amorphous In-Ga-Zn-O (In:Ga:Zn = 2:1:1), O atom (neighbours Zn at 2.00 Å (which has 4 O), Zn at 2.05 Å (4 O), In at 2.06 Å (5 O), Zn at 2.11 Å (4 O)), non-defective cell, melt-quench realization 3, spectrum broadened by 1 eV, photon energies calibrated using the experimental ZnO peak; r2SCAN with half a core hole (remark: not checked against measurements; a learned potential made the glass); peak photoabsorption cross section in the single-peaked O K-edge spectrum 1.25 Mb
Al2O3 on InGa3Zn2O8 (both amorphous), Al atom (bonded to 6 O at 1.86 to 2.07 Å; 4.0 Å into the amorphous Al2O3 from the interface) in a stack; HSE06 ΔSCF (remark: atoms' shifts narrowly missed their lab check; one small model of the interface; the frozen core made Al's shifts 12% off in test molecules); Al 2p binding energy shift relative to the average inside the amorphous Al2O3 0.08 eV
amorphous In-Ga-Zn-O (In:Ga:Zn = 5:1:3), In atom (bonded to 5 O; to 6 O without the defect; 2.56 Å from the defect) at an O vacancy (charge +2; the missing O was bonded to 3 In; nearest metals In at 2.3 Å, In at 2.6 Å, In at 2.6 Å, Zn at 2.9 Å and In at 2.9 Å); DFT (r2SCAN) (remark: not checked against measurements; a learned potential made the glass; without the cell's charged background, about 0.2 eV higher per unit of positive charge; with the core hole its sign may differ); initial-state chemical shift of the In 1s binding energy from its mean in the defect-free film 0.14 eV; ΔEB(In 1s, initial state) with respect to the same site in the defect-free cell 0.22 eV
anatase TiO2:Zr (1 Zr_Ti per 8 f.u.), (001) film at +2% biaxial strain, space group P2, the ideal anatase cell's axes a ≤ b; DFT (PBEsol) (remark: the same calculation in r2SCAN+rVV10 missed its lab check; the cell is polar, so this may be a frozen ferroelectric's response; r2SCAN+rVV10 missed a lab check of how strain shifts anatase's soft mode); soft-mode frequency along the a axis 211 cm⁻¹; polar soft-mode frequency ωSM along b 211 cm⁻¹; soft-mode frequency along the c axis 123 cm⁻¹; fractional soft-mode contribution to ε_ion along a 0.14; relative weight of the soft mode in the phonon part of the permittivity (E ∥ b) 0.14; soft-mode fraction of the ionic dielectric constant along c 0.17